Simulation summary

- SrAuMnAs$_2$ [#119]: optB88-vdW magnetic moment 0.80 μB/atom
- RuCo$_7$ [#35]: LAK (remark: doubtful: it includes the strain energy of another functional's geometry) heat of formation 0.07 eV per atom